formula	theory	q_Hirshfeld(Ta) in product 1 [e]	new C–H bond length in the second product [Å]	C–H Mayer bond order in the second product (new bond)	C Hirshfeld charge (product 2) [e]
gas-phase reaction between Ta(CH₃)₃Cl₂ and CF₃ yielding Ta(CH₂)(CH₃)₂Cl₂ and CHF₃ by abstraction	ωB97X-D3(BJ)	0.65	1.10	0.99	0.21